Calculated properties

r2SCAN predicts that GdCr2Ge2 (I4/mmm, No. 139) has a N(E) within ~0.2 eV of EF of 0.384 states/eV per atom, a spin polarisation of the electronic states near the Fermi level of -17.10 % and a largest local magnetic moment (spin contribution) of 6.835 μB.

HSE12 gives W3MoSe2Te6 (P3m1, No. 156) a calculated minimum direct band gap of 0.733 eV.

MACE-MPA-0+D3(BJ) (machine-learned potential) predicts that Zn4InGaO7 (P63/mmc, No. 194) has an E_f of -1.72 eV/atom.

r²SCAN+SOC predicts that perovskite LaNiO3 (R-3c, No. 167) (+1.2% uniaxial strain along [1-100]) (remark: doubtful: the differences between the cells may be largely numerical noise or rounding) has a N(E) within ~0.2 eV of EF of 0.293 states/eV per atom.